a-InGaZnO₄ (cooling rate 270 K/ps), Ga atom (neighbours O at 1.82, 1.86, 1.89 and 1.93 Å; nearest metal Zn at 3.27 Å; 2.43 Å from the defect) at interstitial H (charge +1; as a hydroxyl; nearest metals Ga at 2.4 Å, In at 2.6 Å, In at 2.8 Å, Zn at 2.9 Å and Ga at 3.1 Å) by r2SCAN (remark: such values missed their lab check; a learned potential made the glass) -> quadrupole interaction constant C_Q of the ⁷¹Ga nucleus 16.5 MHz, EFG tensor asymmetry 0.15